With GGA-PBEsol, we obtain for In4PAsSb2 [P-4m2, tetragonal] a bulk elastic modulus of 50 GPa. Calculations on ZrP2O6F2 [P-3m1, trigonal] ((0001) in-plane biaxial strain of +1%) with r²SCAN+D3(BJ) yield an a-axis length of 5.515 angstrom, a theoretical density of 3.186 g/cm³, a mean nearest-neighbour (NN) spacing of 1.569 angstrom, a minimum distance from O to its nearest neighbors of 1.511 angstrom and a longest O bond length in the first coordination shell of 1.511 angstrom. Calculations on CdGaAsS [R3m, rhombohedral] ((0001) in-plane biaxial strain of -2%) with r2SCAN meta-GGA yield a strain perpendicular to the (0001) plane of 1.191 %. With SevenNet-l3i5 (machine-learned potential), we obtain for K3LuBr6 [R3, rhombohedral] a bulk elastic modulus of 13 GPa.